DFT results

crystal	space group	method	remark	result
cubic Li2PdSn	Fm-3m	r2SCAN, from the optical spectrum	-	intraband plasma frequency 7.62 eV
rhombohedral Tm2GeI2	R-3m	HSE06	4f levels left out	calculated energy gap 0.46 eV
tetragonal sodium lanthanum oxide (NaLaO2)	I4_1/amd	r²SCAN	-	ε(0) 19.5
Cu	Fm-3m	phonons alone in r2SCAN, at 300 K	-	electron mean free path λ (300 K) 40.1 nm
hexagonal WNiP2	P6_3/mmc	PBEsol	-	electron-phonon resistivity at 300 K along the direction of highest conductivity 20.06 uOhm cm; electrical resistivity anisotropy ratio (max/min) 1.09; electron-phonon resistivity at 77 K in the Ziman approximation 3.16 uOhm cm; relative temperature coefficient of the electron-phonon resistivity, d(ln ρ)/dT, at 300 K 0.38 % per K; Drude transport lifetime τ_tr at T = 300 K 17.0 fs; ħω_p (PBEsol) 3.67 eV
rhombohedral potassium trichlorostannate (KSnCl3)	R3c	HSE06	-	calculated minimum direct energy gap 4.19 eV
alpha-osmium tetraphosphide	-	r²SCAN	-	energy above the convex hull of competing phases 17 meV atom⁻¹
hexagonal MgTiB4	P6/mmm	r²SCAN	-	intrinsic resistivity at 300 K 6.9 uOhm cm
orthorhombic Ba2CaBr6	Immm	r²SCAN	-	mass density 4.11 g cm⁻³; energy above the convex hull of competing phases 48 meV atom⁻¹; E_coh per atom 3.99 eV atom⁻¹
triclinic Sr2C7P	P-1	r2SCAN+rVV10	-	total magnetic moment per atom 0.00 μB/atom
tetragonal Na5PrW4O16	I4_1/a	r²SCAN	-	mass density 5.40 g cm⁻³; energy above the convex hull of competing phases 0 meV atom⁻¹
monoclinic GeBrF5	C2/c	r2SCAN+rVV10	-	calculated minimum direct energy gap 2.90 eV